DFT results

Fe2AsBr [P-6m2], spin polarisation off by DFT-PBEsol (remark: doubtful) → c lattice constant 5.552 Å